| crystal | case | functional | remark | result |
|---|---|---|---|---|
| N vacancy close to the Al<sub>0.25</sub>Ga<sub>0.75</sub>N(0001)/Al<sub>2</sub>O<sub>3</sub> interface | Ga-face (0001) Al<sub>0.25</sub>Ga<sub>0.75</sub>N/Al<sub>2</sub>O<sub>3</sub> interface 1, 4.0 Å on the Al<sub>0.25</sub>Ga<sub>0.75</sub>N side, bonded to 2 Al + 2 Ga | HISS | one site in one model; a metastable level in HSE06; the same calculation in HSE06 missed its lab check | transition level above valence band of Al0.25Ga0.75N (+3/+2) 1.04 eV; transition level above valence band of Al0.25Ga0.75N (+2/+1) 1.05 eV |
| near-interface Ga dangling bond backed by three N, Si<sub>3</sub>N<sub>4</sub> on the polar faces of Al<sub>0.25</sub>Ga<sub>0.75</sub>N | in Al<sub>0.25</sub>Ga<sub>0.75</sub>N, 0.6 Å from the metal-polar Al<sub>0.25</sub>Ga<sub>0.75</sub>N(0001)/Si<sub>3</sub>N<sub>4</sub> interface (no. 1) | DFT (r2SCAN) | one site in one model; a metastable level in HSE06; the defect moves or rebonds away from this site; the same calculation in HSE06 failed its lab check on Si and SiC | transition level above valence band of Al0.25Ga0.75N (0/-1) 1.83 eV |